[r²SCAN+rVV10] TlSb(PO4)2 [P-3, trigonal]: net magnetic moment μ = 0.00 μB/atom
[HSE06] yttrium vanadium oxide YV3O9 [C2/c, monoclinic]: net magnetic moment μ = 0.00 μB/atom
[r²SCAN] yttrium silicide YSi2 [Cmcm, orthorhombic]: net magnetic moment μ = 0.00 μB/atom
[r²SCAN+rVV10] rubidium platinum telluride Rb2PtTe2 [Immm, orthorhombic]: net magnetic moment μ = 0.00 μB/atom
[r²SCAN+rVV10] thallium lanthanum telluride TlLaTe2 [R-3m, rhombohedral]: net magnetic moment μ = 0.00 μB/atom
[r²SCAN+rVV10] Mg4O3(OH)2 [P-3m1, trigonal]: net magnetic moment μ = 0.00 μB/atom
[r²SCAN+U+rVV10] manganese tungsten oxide Mn3WO6 [R-3, rhombohedral] (remark: the magnetic order is undecided): net magnetic moment μ = 0.00 μB/atom
[r²SCAN] MgNi2Sn intermetallic [Fm-3m, cubic]: net magnetic moment μ = 0.00 μB/atom
[r²SCAN+U] NaSr9Fe5Mo5O30 [C2]: net magnetic moment μ = 0.22 μB/atom
[HSEsol] Tl8MgSn7P8S32 [P1, triclinic]: net magnetic moment μ = 0.00 μB/atom
[GGA-PBEsol] bismuth indium vanadium oxide Bi15InV16O64 [I-4m2, tetragonal]: net magnetic moment μ = 0.00 μB/atom
[r²SCAN+rVV10] Ti3NbPb2C2 [P3m1]: net magnetic moment μ = 0.00 μB/atom